{"compound": "clean (100) surface of MgO", "system": "surface Mg atom (bonded to 5 O, and to N of the adsorbate; level with the adsorbate-free surface's top heavy atom) beside intact adsorbed trisilylamine, coverage 0.71 × 10¹⁴ cm⁻²", "method": "PBEsol ΔSCF on r2SCAN+rVV10 geometries", "remark": "its lab check passed, but had no case like this; at best metastable, as a reacted form is lower", "Mg 2p3/2 CLS relative to the substrate component [eV]": 0.59}